Within r2SCAN meta-GGA, Y2ZrCu (P4/mmm) is found to have a volume scaling exponent of the magnetic moment of 8.84 and an incompressibility K of 64.4 GPa.

B6Co12Sc (#166) was studied in r2SCAN meta-GGA, where its volume scaling exponent of the magnetic moment equals 2.10 and its incompressibility K equals 216 GPa.

BaInLa (#129) was studied in r2SCAN meta-GGA, where its volume scaling exponent of the magnetic moment equals 0.36.

CdSe4Yb2 (#227) was studied in r2SCAN+rVV10, where its volume scaling exponent of the magnetic moment equals -0.25 and its incompressibility K equals 57.6 GPa.

Within r2SCAN meta-GGA, Al2CoFeIr2Ti2 (#115) is found to have a volume scaling exponent of the magnetic moment of 1.23 and an incompressibility K of 219 GPa.

Within r2SCAN meta-GGA, Ga2InSc3 (#123) is found to have a volume scaling exponent of the magnetic moment of 0.65 and an incompressibility K of 78.5 GPa.

Within r2SCAN meta-GGA, Sc8RuZn2 (C2/m) is found to have a volume scaling exponent of the magnetic moment of 1.04 and an incompressibility K of 73.6 GPa.

Mg2Sc (#191) was studied in r2SCAN meta-GGA, where its volume scaling exponent of the magnetic moment equals 0.79 and its incompressibility K equals 46.6 GPa.

As4FeNi (#10) was studied in r2SCAN meta-GGA, where its volume scaling exponent of the magnetic moment equals 3.10 and its incompressibility K equals 122 GPa.

Within r2SCAN meta-GGA, L21 AlCo2Nb is found to have a volume scaling exponent of the magnetic moment of 1.24 and an incompressibility K of 201 GPa.

MnMoPd4 (#123) was studied in r2SCAN meta-GGA, where its volume scaling exponent of the magnetic moment equals 0.43 and its incompressibility K equals 184 GPa.

Within r2SCAN meta-GGA, NbSc5 (#65) is found to have a volume scaling exponent of the magnetic moment of 2.37 and an incompressibility K of 64.1 GPa.